Simulation summary

With r2SCAN+rVV10, we obtain for a neutral B atom on In's site in H-passivated InP(001) with a 2×2 reconstruction (one H per dimer, 1.39 nm² cell) (remark: this method missed its lab check) a segregation energy from the tenth atomic layer to the second atomic layer (negative if favourable) of -0.21 eV, a segregation energy from the tenth atomic layer to the fourth atomic layer (negative if favourable) of -0.63 eV, a segregation energy from the tenth atomic layer to the sixth atomic layer (negative if favourable) of -0.03 eV and a segregation energy from the tenth atomic layer to the eighth atomic layer (negative if favourable) of -0.19 eV.